Co₅Si (110) [P4/mmm, #123], 5.4 Å thin film; hybrid DFT (HSE06) (remark: doubtful: the cells may be in different spin or electronic states, so their differences needn't come from the stated change); average DOS within approximately ±0.2 eV of the Fermi level 0.220 states/eV per atom; spin polarization ratio near the Fermi energy 20.38 %; maximum site-projected spin moment 2.229 Bohr magnetons